Simulation summary

RhO(chd) adsorbed on Rh(100), chd: 1,3-cyclohexadiene
functional: rev-vdW-DF2
d_min(Rh_ads-Rh_surf): 2.58 Å
d_min(C–Rh), adsorbate C to surface Rh: 2.12 Å
d_min(O–Rh), adsorbate O to surface Rh: 1.98 Å
maximum Rh-C bond length within the adsorbate: 2.17 Å
maximum C-C bond length within the adsorbate: 1.53 Å
intra-adsorbate Rh–O bond length: 1.96 Å